DFT results

Task: estimate the PBEsol at r2SCAN's lattice result for the nitrogen-nitrogen pair (N$_{O}$–N$_{O}$) in α-Al$_2$O$_3$ (q = +2, point group C1).
Answer: bond length N-N (at the defect) 1.297 Å

Task: estimate the r2SCAN+rVV10 result for an N atom (bonded to N) of intact adsorbed N2O on hydroxylated monoclinic HfO$_2$($\bar{1}$11) surface (2.3 terminal OH/nm², 2.3 bridging OH/nm²) (adsorbed at an areal density of 0.76/nm²).
Answer: bond length N-N 1.12 Å and height above the adsorbate-free surface's top heavy atom 1.5 Å

Q: What does r2SCAN+rVV10 give for a surface N atom (bonded to N and Si; 0.6 Å above the adsorbate-free surface's top heavy atom) beside reacted O3 (split into O (on Si) and O2 (on N and Si)) on bare (0001) β-Si$_3$N$_4$ (adsorbed at an areal density of 0.67/nm²) (remark: the surface is metastable, as it has a lower form; other products may be lower)?
A: The bond length N-N is 1.27 Å and the bond length N-Si is 1.86 Å.

Task: estimate the r2SCAN+rVV10 result for an N atom (bonded to N) of intact adsorbed N2 on clean TiN(100) surface (adsorbed at an areal density of 0.86/nm²).
Answer: bond length N-N 1.11 Å and height above the adsorbate-free surface's top heavy atom 3.2 Å

Q: What does r2SCAN+rVV10 give for an N atom (bonded to N, and to Ir of the surface) of intact adsorbed N2 on Ir(111) slab with a p(2×2) array of O adatoms in threefold fcc positions (¼ monolayer) (adsorbed at an areal density of 0.98/nm²)?
A: The bond length N-N is 1.11 Å, the bond length N-Ir (to the surface) is 1.93 Å and the height above the adsorbate-free surface's top heavy atom is 0.8 Å.